Simulation summary

With r²SCAN+rVV10, we obtain for the band of the rock of CH3 bonded to C (mixed with the skeletal bend at N bonded to two C and Hf; skeletal bend at Hf bonded to three N and O; the 3rd highest in wavenumber of 3 such; one mode per cell) at the reacting site after the step O-H* + Hf(NEtMe)4 → O-Hf(NEtMe)3* + HNEtMe on OH/H-terminated Si(100)-(2×1) (one of each per dimer, all OH on the same side of the dimer row) (computational cell 1.2 nm² in area) (remark: the product may have lower forms) a harmonic wavenumber of 449 cm-1 and a harmonic wavenumber with D in place of H of 400 cm-1.
Calculations on the band of the Si-O stretch of OH bonded to Si (mixed with the motion of the slab's own bonds; the 3rd highest in wavenumber of 3 such; 2 modes per cell) at the reacting site after the step O-SiHCl2* + H2O → O-SiHCl(OH)* + HCl (earlier: SiHCl3 binds at O-H and loses Cl as HCl) on amorphous SiO₂ surface with 4.1 OH groups per nm² (computational cell 1.5 nm² in area) with rev-vdW-DF2 (remark: such values missed their lab check in r2SCAN+rVV10; one small patch, and a learned potential made the glass; the product may have lower forms) yield a harmonic wavenumber (intensity-weighted mean) of 893 cm-1.
Calculations on the band of the O-H stretch of OH bonded to two Hf (the lower in wavenumber of 2 such; one mode per cell) at the reacting site after the step O-HfCl3* + H2O → O-HfCl2(OH)* + HCl (earlier: HfCl4 binds at O-H and loses Cl as HCl) on hydroxyl-terminated monoclinic HfO₂(1̄11) with 2.3 terminal and 2.3 bridged OH per nm² (computational cell 1.3 nm² in area) with GGA-PBEsol (remark: such values missed their lab check in r2SCAN+rVV10; the product may have lower forms) yield a harmonic wavenumber of 3588 cm-1.
Calculations on the band of the twist of NH2 bonded to two Si (mixed with the Mo-N stretch of N bonded to Mo and Si; Si-N stretch of N bonded to Mo and Si; the lower in wavenumber of 2 such; one mode per cell) at the reacting site after the step N-MoF5* + NH3 → N-MoF4(NH2)* + HF (earlier: MoF6 binds at N-H and loses F as HF; one surface proton had also moved) on β-Si₃N₄(0001) with surface densities of 6.0 nm⁻² for NH₂ and 6.0 nm⁻² for NH (computational cell 1.5 nm² in area) with rev-vdW-DF2 (remark: such values missed their lab check in r2SCAN+rVV10; the product may have lower forms) yield a harmonic wavenumber of 1058 cm-1.